Calculated properties

| formula | system | theory | remark | ¹⁷O quadrupole coupling constant (C_Q) [MHz] | EFG tensor asymmetry |
|---|---|---|---|---|---|
| amorphous InGaZnO4 of low density (4.75 g/cm³) | O atom (bonded to 1 In and 2 Ga; 3.26 Å from the defect) at an O vacancy (charge +2; the missing O was bonded to 1 In, 1 Ga and 1 Zn; nearest metals Zn at 2.0 Å, In at 2.3 Å, Ga at 2.9 Å, Zn at 3.2 Å and Ga at 3.3 Å) | r2SCAN | such values missed their lab check; a learned potential made the glass | 5.70 | 0.39 |